First-principles data

According to HSE06 on r²SCAN geometries, an O atom (bonded to 2 Ga and 1 Zn; 3.06 Å from the defect) at interstitial H (charge -1; as a hydroxyl; nearest metals Zn at 2.4 Å, In at 2.7 Å, Zn at 2.8 Å, In at 2.9 Å and In at 2.9 Å) in amorphous InGaZnO4 with a low mass density of 5.24 g cm⁻³ (remark: such values missed their lab check; a learned potential made the glass; it may ionize in a larger cell; metals trap two of the electrons, and in HSE06 such forms are almost never as stable as charge +1; the sign means little, as η is near 1) has a ¹⁷O quadrupolar coupling constant C_Q of 5.78 MHz.